{"formula": "KSbO2", "sg": "R-3m", "xc": "RPBE", "remark": "doubtful: the gap is so narrow that the bands may be inverted", "hole effective mass (harmonic mean over directions) [mₑ]": 2.207}
{"formula": "tetragonal lead titanate", "xc": "LAK", "computed electronic band gap [eV]": 2.49}
{"formula": "WSi3C4", "sg": "P3m1", "xc": "r²SCAN", "cell parameter a [Å]": 3.092, "lattice constant c [Å]": 21.17, "volumetric mass density [g/cc]": 5.989, "⟨dNN⟩ [Å]": 1.913}
{"formula": "TaLaBa2O6", "sg": "R-3", "case": "+4.5% equibiaxial strain in (0001)", "xc": "PBE", "E_strain [meV/atom]": 41.77, "mean in-plane normal stress in the tension-positive convention [GPa]": 8.657}
{"formula": "gadolinium hexaboride (GdB6)", "sg": "Pm-3m", "case": "under 2.5 GPa", "xc": "LDA", "remark": "doubtful", "density of states N(E) averaged over approximately EF ± 0.2 eV [states/eV per atom]": 0.288, "spin polarisation of the electronic states near the Fermi level [%]": -71.09}
{"formula": "wurtzite magnesium telluride", "sg": "P63mc", "case": "(0001) plane strained biaxially by +1%, remaining dimensions unchanged", "xc": "PBE", "lowest optical phonon frequency at Γ (imaginary shown as negative) [cm⁻¹]": 40.93, "ε∞ (isotropic average)": 5.538, "static refractive index n(0) averaged over directions": 2.353, "optical birefringence (extraordinary minus ordinary)": 0.023}
{"formula": "SnGeSi4O12", "sg": "C2", "case": "+2% biaxial strain in the (001) plane, other dimensions held", "xc": "HSE06@PBE", "computed electronic band gap [eV]": 5.48}
{"formula": "MnS", "sg": "R-3m", "case": "-2.25% biaxial strain in the (0001) plane", "xc": "PBE", "cell parameter a [Å]": 3.558, "lattice constant c [Å]": 8.998, "volumetric mass density [g/cc]": 4.394, "⟨dNN⟩ [Å]": 2.543, "shortest Mn–neighbor distance in the first coordination shell [Å]": 2.543, "longest Mn bond length in the first coordination shell [Å]": 2.543, "experiment": "unstrained MnS (Fm-3m): density = 4 g/cm³"}
{"formula": "ordered Ta0.5Nb0.5W", "sg": "P2/m", "case": "-3% [100] uniaxial strain", "xc": "PBE", "computed electronic band gap [eV]": 0.00}
{"formula": "Chevrel-phase LiMo6Se8", "sg": "R-3", "case": "+2% uniaxial strain along [1-100]", "xc": "PBEsol", "density of states N(E) averaged over approximately EF ± 0.4 eV [states/eV per atom]": 0.545, "E_strain [meV/atom]": 0.756, "applied uniaxial stress (σ > 0 for tension) [GPa]": 0.658}
{"formula": "RuPbO3", "sg": "Pm-3m", "case": "under 5 GPa", "xc": "PBE", "cell parameter a [Å]": 3.946, "volumetric mass density [g/cc]": 9.631, "⟨dNN⟩ [Å]": 2.136, "shortest Ru–neighbor distance in the first coordination shell [Å]": 1.973, "longest Ru bond length in the first coordination shell [Å]": 1.973, "volume change [%]": -2.858}
{"formula": "4H-silver", "case": "P63/mmc symmetry prior to optimization", "xc": "LDA (VWN)", "density of states N(E) averaged over approximately EF ± 0.2 eV [states/eV per atom]": 0.272, "average vF [10⁵ m/s]": 13.60}